Simulation summary

monoclinic HfO2(001), aminated, with areal densities of 3.8 nm⁻² bridging NH2 and 3.8 nm⁻² bridging OH, recoil ejection of Hf(NH2) from the surface, outward-normal kick to the whole Hf(NH2) group incl. shared ligands, 5 Hf-O and 1 N-Hf bonds to the surface, Hf 2.15 Å below the highest atom, 1.06 nm² cell, 0 K
functional: r2SCAN+rVV10 on r2SCAN geometries
remark: not checked against measurements
neutral Hf(NH2) removal energy at frozen geometry: 20.84 eV

initially bare Mo(110), then modified (added Br: 10.7 per nm²), recoil ejection of Br from the surface, kick along the outward normal to the Br atom, which has 1 Br-Mo bond to the surface and is outermost, 0.84 nm² cell at 0 K
functional: RPBE on r2SCAN geometries
remark: the same calculation in r2SCAN missed its lab check on differences between elements' cohesive energies
unrelaxed removal energy of neutral Br (all atoms fixed): 1.91 eV

fluorinated α-Al2O3(0001), with 15.3 bridging F per nm², then modified (O replaced by 2 F: 0.7 per nm²), recoil ejection of F from the surface, T = 0 K, cell area A = 1.37 nm², outward recoil ⊥ surface, outermost F bound to 1 surface Al
functional: PBEsol on r2SCAN geometries
remark: not checked against measurements
unrelaxed removal energy of neutral F (all atoms fixed): 7.29 eV

initially bare Cu(111), then modified (added N: 9.1 per nm²), recoil ejection of N from the surface, kick along the outward normal to the N atom, which has 3 N-Cu bonds to the surface and is outermost, 0.66 nm² cell at 0 K
functional: r2SCAN+rVV10 on r2SCAN geometries
remark: the same calculation in r2SCAN missed its lab check on differences between elements' cohesive energies
unrelaxed removal energy of neutral N (all atoms fixed): 5.52 eV